Compound & Space group & Theory & Result \\
\hline
Sr2AuIn2 & C2/m & r2SCAN meta-GGA & maximum ρλ over the transport axes 54.7 ×10⁻¹⁶ Ω m² \\
Zr₄GaSi & #124 & r2SCAN meta-GGA & maximum ρλ over the transport axes 16.9 ×10⁻¹⁶ Ω m² \\
Y₃Co₃Al & #63 & r2SCAN meta-GGA & maximum ρλ over the transport axes 42.5 ×10⁻¹⁶ Ω m²; spin polarization of the current 22 % \\
Ca₂TiIr₄Si₃ & #115 & r2SCAN meta-GGA & maximum ρλ over the transport axes 49.8 ×10⁻¹⁶ Ω m² \\
Mg₈PdZn₃ & #3 & r2SCAN meta-GGA & maximum ρλ over the transport axes 29.8 ×10⁻¹⁶ Ω m² \\
La₂Ir₄InGe₃ & #115 & r2SCAN meta-GGA & maximum ρλ over the transport axes 22.8 ×10⁻¹⁶ Ω m² \\
Ca₃Pd₆PtB₂ & #166 & r2SCAN meta-GGA & maximum ρλ over the transport axes 48.4 ×10⁻¹⁶ Ω m² \\
Yb₂IrGe₂ & #12 & r2SCAN meta-GGA & maximum ρλ over the transport axes 46.4 ×10⁻¹⁶ Ω m²; spin polarization of the current 65 % \\
LaRh3Sn2 & P6mm & r2SCAN meta-GGA & maximum ρλ over the transport axes 29.8 ×10⁻¹⁶ Ω m² \\
Pt₂Au & #139 & r2SCAN meta-GGA & maximum ρλ over the transport axes 8.12 ×10⁻¹⁶ Ω m² \\
PrPd₂Al & #62 & r2SCAN meta-GGA & maximum ρλ over the transport axes 25.5 ×10⁻¹⁶ Ω m² \\
WMo & #2 & r2SCAN meta-GGA & maximum ρλ over the transport axes 8.61 ×10⁻¹⁶ Ω m² \\
TiNi5Si & P4/mmm & r2SCAN meta-GGA & maximum ρλ over the transport axes 33.8 ×10⁻¹⁶ Ω m² \\
CaMgPt₂Ga₂ & #164 & r2SCAN meta-GGA & maximum ρλ over the transport axes 20.6 ×10⁻¹⁶ Ω m² \\
Ca2Au2Sn & P4/mbm & r2SCAN meta-GGA & maximum ρλ over the transport axes 22.9 ×10⁻¹⁶ Ω m² \\
La₃Rh₂Ga₄ & #12 & r2SCAN meta-GGA & maximum ρλ over the transport axes 27.2 ×10⁻¹⁶ Ω m² \\